r2SCAN+rVV10 run on Fe2Ti2TeSe in P-4m2 finished: magnetic moment per atom = 0.00 μ_B/atom
r2SCAN+rVV10 run on Cu2CoSiS4 in I-42m finished: magnetic moment per atom = 0.00 μ_B/atom